Calculations on a C atom (bonded to 3 H and N; one of 3 alike) of intact adsorbed AlH3(NMe3) on Ru(0001) with 1 ML of H in fcc sites (adsorbate coverage of 0.99 per nm²) with PBEsol ΔSCF on r2SCAN+rVV10 geometries (remark: not checked against measurements; the hole is probably overscreened in this small cell; a charge-transfer final state, so the main line may lie higher) yield a core-level C 1s binding-energy shift (relative to C bonded to 3 H and N in gaseous AlH3(NMe3), after adding the adsorbate-free surface's work function) of -0.13 eV.

With r2SCAN ΔSCF on r2SCAN+rVV10 geometries, we obtain for a C atom (bonded to 2 H, C and Zn, and to Hf of the surface) of intact adsorbed ZnEt2 on amorphous HfO2 with 6.7 F atoms/nm² (adsorbate coverage of 0.84 per nm²) (remark: not checked against measurements; one small patch, and a learned potential made the glass; the surface is metastable, as it has a lower form; a bond of the surface opens) a C 1s BE shift from C bonded to 2 H, C and Zn in gaseous ZnEt2 of 0.03 eV, an initial-state C 1s CLS relative to C bonded to 2 H, C and Zn in gas-phase DEZn of 1.27 eV and a final-state (screening) part of the C 1s shift (relative to C bonded to 2 H, C and Zn in gaseous ZnEt2) of -1.24 eV.